Calculated properties

Within TASK, Br4 Ra1 Sr1 (R-3m) is found to have a direction-averaged hole mass mh (harmonic mean) of 1.259 mₑ.
ordered Cs1.5Rb0.5Se (P-4m2) was studied in DFT (PBEsol), where its direction-averaged hole mass mh (harmonic mean) equals 1.842 mₑ, its modulus of rigidity (Hill average) equals 5.60 GPa, its VRH Young's modulus equals 14.84 GPa, its elastic constant C11 equals 21.25 GPa and its elastic constant C12 equals 11.84 GPa.
Within DFT (PBEsol), Hg1 Li2 S2 Se2 Si1 (Fmm2) (remark: doubtful) is found to have a direction-averaged hole mass mh (harmonic mean) of 0.970 mₑ.
Ba1 Br4 I4 Sr3 (I4mm) was studied in r2SCAN meta-GGA (remark: doubtful), where its direction-averaged hole mass mh (harmonic mean) equals 0.986 mₑ.
Within vdW-DF3-opt1, As1 Cl1 S1 (P21/m) is found to have a direction-averaged hole mass mh (harmonic mean) of 1.224 mₑ.
Within r2SCAN meta-GGA, As3 Ga4 In1 P2 (R3m) is found to have a direction-averaged hole mass mh (harmonic mean) of 0.153 mₑ.
Cl1 F3 Pt2 Te2 (P1) was studied in GAM (remark: doubtful), where its direction-averaged hole mass mh (harmonic mean) equals 1.911 mₑ.
Fr2CuAgTiTe4 (C222) was studied in r2SCAN+D3(BJ) (remark: doubtful), where its direction-averaged hole mass mh (harmonic mean) equals 0.983 mₑ.
Br2 Fr1 (C2/m) was studied in r2SCAN meta-GGA, where its direction-averaged hole mass mh (harmonic mean) equals 1.018 mₑ.
Ca1 F6 Rb2 Zn1 (Fm-3m) was studied in r2SCAN meta-GGA (remark: doubtful), where its direction-averaged hole mass mh (harmonic mean) equals 2.149 mₑ.
Au1 Ba1 Na1 Se2 (P2/c) was studied in DFT (PBEsol), where its direction-averaged hole mass mh (harmonic mean) equals 0.672 mₑ, its modulus of rigidity (Hill average) equals 12.20 GPa, its VRH Young's modulus equals 32.37 GPa, its Hill-averaged Poisson ratio equals 0.327 and its longitudinal wave speed cL in a polycrystal equals 2.835 km/s.
Cs1 K1 Li2 Te4 Zr1 (P2) was studied in DFT (PBEsol), where its direction-averaged hole mass mh (harmonic mean) equals 0.640 mₑ, its modulus of rigidity (Hill average) equals 7.75 GPa, its VRH Young's modulus equals 19.54 GPa, its Hill-averaged Poisson ratio equals 0.261 and its longitudinal wave speed cL in a polycrystal equals 2.405 km/s.
Al2 C1 S1 (I-42d) was studied in DFT-LDA (remark: doubtful), where its direction-averaged hole mass mh (harmonic mean) equals 0.498 mₑ.
Sr2AuP (Fm-3m) was studied in MS2, where its direction-averaged hole mass mh (harmonic mean) equals 0.179 mₑ.
Ca2 O6 Sc1 Ta1 (Fm-3m) was studied in DFT-LDA (remark: doubtful), where its direction-averaged hole mass mh (harmonic mean) equals 1.223 mₑ.
Within DFT (PBEsol), Br3 Sr1 Tl1 (R3c) is found to have a direction-averaged hole mass mh (harmonic mean) of 1.745 mₑ, a modulus of rigidity (Hill average) of 4.97 GPa, a VRH Young's modulus of 13.76 GPa, an elastic constant C11 of 29.83 GPa, an elastic constant C12 of 20.97 GPa and an elastic constant C13 of 16.37 GPa.
Within TM, Ge1 Pd2 Si1 Ti2 (R3m) is found to have a direction-averaged hole mass mh (harmonic mean) of 0.900 mₑ.
Within r2SCAN meta-GGA, Ag1 La1 Se1 Sr1 Te2 (Cmcm) is found to have a direction-averaged hole mass mh (harmonic mean) of 0.546 mₑ.
Na1 S1 Tl1 (P4/nmm) was studied in vdW-DF2 (remark: doubtful), where its direction-averaged hole mass mh (harmonic mean) equals 0.921 mₑ.
Within r2SCAN meta-GGA, Al1 Ga1 O4 S2 Y2 (I4mm) is found to have a direction-averaged hole mass mh (harmonic mean) of 0.813 mₑ, a highest Gamma-point phonon wavenumber of the calculated cell of 685.0 cm-1 and a mixing energy relative to YAlO2S and YGaO2S in the P4mm structure of 1.376 meV atom⁻¹.
La2 Na2 S3 Se1 (Cm) was studied in r2SCAN meta-GGA, where its direction-averaged hole mass mh (harmonic mean) equals 1.164 mₑ, its highest Gamma-point phonon wavenumber of the calculated cell equals 247.1 cm-1 and its mixing energy relative to NaLaSe2 and NaLaS2 in the R-3m structure equals 3.277 meV atom⁻¹.
Within DFT (PBEsol), AgCdVSO3 (P1) is found to have a direction-averaged hole mass mh (harmonic mean) of 1.484 mₑ.
Within DFT (PBEsol), Bi2 Mg1 S6 (C2/m) is found to have a direction-averaged hole mass mh (harmonic mean) of 1.254 mₑ.
Lu1 O8 Ta2 Y1 (C2) was studied in r2SCAN meta-GGA, where its direction-averaged hole mass mh (harmonic mean) equals 1.843 mₑ, its highest Gamma-point phonon wavenumber of the calculated cell equals 822.3 cm-1 and its mixing energy relative to YTaO4 and LuTaO4 in the C2/c structure equals 1.247 meV atom⁻¹.